{"formula": "Sr4PBiO", "sg": "I4mm", "case": "Sb substituting for Bi, 1 in 5", "xc": "PET-OMat-S (machine-learned potential)", "energy of substitution [eV]": -0.39}
{"formula": "soluble anhydrite (anhydrous calcium sulfate)", "sg": "P6_422", "case": "Ta substitutional on S (TaS), 1 in 6", "xc": "r²SCAN+D3(BJ)", "energy of substitution [eV]": -0.24}
{"formula": "ZrCuGa", "sg": "Pnma", "case": "Mn substituting for Cu, 1 in 8", "xc": "DFT (PBEsol)", "energy of substitution [eV]": 0.42}
{"formula": "monoclinic N3Nb4Ti2", "sg": "Cm", "case": "W substitutional on Nb (WNb) (site 3 of 3), 1 in 12", "xc": "HSE06 hybrid DFT", "remark": "doubtful: it includes the strain energy of another functional's geometry", "energy of substitution [eV]": 1.06}
{"formula": "tetragonal BaCaZn", "sg": "P4/nmm", "case": "Cu substitutional on Zn (CuZn), 1 in 8", "xc": "vdW-DF2", "energy of substitution [eV]": 0.30}
{"formula": "tetragonal magnesium boronitride (Mg3BN3)", "sg": "P4/mmm", "case": "Be substitutional on B (BeB), 1 in 8", "xc": "HSE06 hybrid DFT", "energy of substitution [eV]": 1.36}
{"formula": "tetragonal Au2Si2Sm", "sg": "I4/mmm", "case": "Ca substitutional on Sm (CaSm), 1 in 5", "xc": "DFT (PBEsol)", "energy of substitution [eV]": 0.50}
{"formula": "hexagonal Al2LaPd4Y", "sg": "P-6m2", "case": "Cd substitutional on Al (CdAl), 1 in 8", "xc": "PET-MAD-S 1.6 (machine-learned potential)", "energy of substitution [eV]": 0.89}